Simulation summary

Crystal, Case, Functional, Harmonic wavenumber [cm-1], Harmonic wavenumber (¹⁰B in place of ¹¹B at the defect's B) [cm-1]
diamond cubic Si, "defect pair of an O interstitial and a substitutional B impurity, charge -1, C1 but nearly Cs symmetry, local vibrational mode: the 5th highest of 5", r2SCAN, 600, 623